Calculated properties

| compound | space group | system | method | remark | result | expt. |
|---|---|---|---|---|---|---|
| Al3Co(110) slab | P4/mmm, No. 123 | 3.9 Å thick film | DFT (PBE) | - | work function Φ 4.5 eV | - |
| GaInAl2Te3Se(010) slab | Immm, No. 71 | 8.8 Å thick film | DFT-LDA | - | density of electronic states g(E) within roughly 0.2 eV on either side of the Fermi level 0.438 states/eV per atom | - |
| layered hexagonal AlN | P63/mmc | (10-10) surface, 5.7 Å film | PBE+D3 | - | VBM depth below vacuum 5.0 eV | AlN (P63mc): ionisation energy = 9.5 eV (air-exposed epitaxial film, unchanged after sputter and anneal, synchrotron ARUPS) |
| arsenic (As) | - | substitutional Te dopant in a sheet, in-plane ε_xx = ε_yy = +2%, 1/32 substitution | DFT-LDA | doubtful | net magnetic moment of the simulation cell (spin only) 0.500 μB; highest spin moment of any atom 0.060 μB | - |
| Co3Ge2 | P-6m2, No. 187 | - | DFT (PBEsol) | - | average volume per atom 13 Å³/atom | - |
| BaPtSi | P213 | neutral Si-on-Pt antisite, 24-atom cell, from the pure elements | DFT (PBE) | - | ΔE_f 2.0 eV | - |
| In4Se3S | - | 2D slab | DFT (PBEsol) | doubtful: it includes the strain energy of another functional's geometry | E_form -0.5 eV atom⁻¹ | - |
| SnTiSr2O6 | I4/m, No. 87 | neutral O vacancy defect (4-fold site), simulation box of 30 atoms | HSE03 | - | calculated widest gap in the density of states around E_F 2.475 eV; calculated energy gap between occupied and unoccupied states 2.475 eV | - |